At the transition-state theory on r²SCAN+rVV10 level, trimethylindium adsorbed on a full inhibitor layer of butanethiol (bound by BuSH → C4H9S* + ½ H2; 5.6 per nm²), less one molecule per cell, on bare TiN(100) slab (1.78 nm² supercell) (remark: not checked against measurements; its electronic state is in doubt; the reference layer relaxed to a lower form; with estimated vibrations) shows a log10[k_des,mol (s⁻¹)] at 150 °C of 12.3.
At the transition-state theory on HSE06-D3(BJ)//r²SCAN+rVV10 level, the reaction O-H* + Ru(tmm)(CO)3 → O-Ru(CO)3(tmm·H)* (Ru(tmm)(CO)3 = tricarbonyl(trimethylenemethane)ruthenium) at a full inhibitor layer of (dimethylamino)dimethyl(3,3,3-trifluoropropyl)silane (bound by SiMe2(C2H4CF3)(NMe2) + H* → SiC5H10F3* + C2H7N; 2.1 per nm²), less one molecule per cell, on amorphous SiO2 with 4.1 OH per nm² (1.45 nm² cell, gas at 10 Pa) (remark: not checked against measurements; one patch of a glass that a learned potential made; the product can fall back, so it assumes a further step that takes 1 s; the slab has a lower form; with estimated vibrations) shows a lg(r_net / s⁻¹) per site, competing pathways excluded, T = 150 °C of -9.9, a lg(r_net / s⁻¹) per site, competing pathways excluded, T = 250 °C of -9.8 and a lg(r_net / s⁻¹) per site, competing pathways excluded, T = 350 °C of -10.5.
According to rev-vdW-DF2//r²SCAN+rVV10, the reaction [C8H17O3P]H* + HfCp(NMe2)3 → [C8H17O3P]Hf(C5H5)(NMe2)2* + HNMe2 (HfCp(NMe2)3 = (cyclopentadienyl)tris(dimethylamido)hafnium) at a full inhibitor layer of octylphosphonic acid (bound by OctPO3H2 + OH* → PC8H17O3* + H* + H2O; 5.0 per nm²), less one molecule per cell, on amorphous HfO2 with 6.7×10¹⁴ OH/cm² (1.19 nm² supercell) (remark: not checked against measurements; from a constrained structure, not a true saddle; one patch of a glass that a learned potential made; the reference layer relaxed to a lower form) has a TS energy relative to separated reactants of 4.54 eV and an activation barrier from the adsorbed state of 5.26 eV.
At the transition-state theory on r²SCAN+rVV10 level, Mo(CO)6 adsorbed on a full inhibitor layer of trimethoxy(phenyl)silane (bound by SiPh(OMe)3 → SiC9H13O3* + ½ H2; 1.3 per nm²), less one molecule per cell, on bare W(110) (1.48 nm² cell) (remark: not checked against measurements; the adsorbed molecule has taken so much charge that it has all but reacted; with estimated vibrations) shows a molecular desorption activation energy from the local Arrhenius slope at 250 °C of 5.25 eV, a log10 of the prefactor of molecular desorption in s⁻¹ at 250 °C of 19.5, a log10[k_des,mol (s⁻¹)] at 150 °C of -43.1, a log10[k_des,mol (s⁻¹)] at 250 °C of -31.1 and a log10[k_des,mol (s⁻¹)] at 350 °C of -23.0.
At the r²SCAN+rVV10 level, the reaction Hf(MeCp)2Me2 → Hf(MeCp)2Me* + Me* (Hf(MeCp)2Me2 = dimethylbis(methylcyclopentadienyl)hafnium) on bare Ru(0001) (1.57 nm² cell) (remark: this method missed its lab check on barriers; a higher saddle may lie on the way; a lower path may exist; the adsorbed molecule has a nearly broken bond) shows an activation barrier from the adsorbed state of 0.40 eV.
At the r²SCAN+rVV10 level, the reaction Si2Cl6 → Si2Cl5* + Cl* at a full inhibitor layer of aniline (bound by aniline → C6H6N* + ½ H2; 5.4 per nm²) on bare Cu(111) (1.48 nm² cell) (remark: not checked against measurements; a surface atom is drawn up, over an unknown barrier; from a constrained structure, not a true saddle; its electronic state is in doubt) shows a TS energy relative to separated reactants of 3.94 eV, an activation barrier from the adsorbed state of 4.28 eV and a change in transition-state energy on inhibition, inhibited minus uninhibited, most favourable site on each surface of 3.94 eV.